Computed values

Mg$_2$Ca$_6$Sr in C2/m by r2SCAN → elastic stiffness C11 30.6 GPa, elastic stiffness C12 14.7 GPa, elastic stiffness C13 11.9 GPa, elastic stiffness C22 29.2 GPa, elastic stiffness C23 15.7 GPa, elastic stiffness C33 31.7 GPa
GaHf5S8 in C2/m by r2SCAN → elastic stiffness C11 100 GPa, elastic stiffness C12 24.7 GPa, elastic stiffness C13 35.5 GPa, elastic stiffness C22 137 GPa, elastic stiffness C23 45.5 GPa, elastic stiffness C33 78.4 GPa
SrZn(OH)$_4$·H$_2$O in P$\bar{1}$ by r2SCAN → elastic stiffness C24 7.9 GPa, elastic stiffness C25 -0.9 GPa, elastic stiffness C26 7.2 GPa, elastic stiffness C34 4.3 GPa, elastic stiffness C35 0.8 GPa, elastic stiffness C36 -5.0 GPa
GaIr$_2$Ca$_2$ in C2/c by r2SCAN → elastic stiffness C44 35.2 GPa, elastic stiffness C55 45.5 GPa, elastic stiffness C66 37.0 GPa, elastic stiffness C15 -24.6 GPa, elastic stiffness C25 -0.4 GPa, elastic stiffness C35 -7.9 GPa
FePt3Zn in C2/c by r2SCAN → elastic stiffness C46 -18.8 GPa
Ga$_3$Rh$_2$Mn in P4/mmm by r2SCAN → elastic stiffness C11 250 GPa, elastic stiffness C12 82.6 GPa, elastic stiffness C13 128 GPa, elastic stiffness C33 182 GPa, elastic stiffness C44 82.6 GPa, elastic stiffness C66 75.5 GPa
HfP$_2$S$_6$ in R3 by r2SCAN+rVV10 → elastic stiffness C15 2.5 GPa
Ru2AsP3 in Pm by r2SCAN → elastic stiffness C11 389 GPa, elastic stiffness C12 124 GPa, elastic stiffness C13 115 GPa, elastic stiffness C22 310 GPa, elastic stiffness C23 44.5 GPa, elastic stiffness C33 469 GPa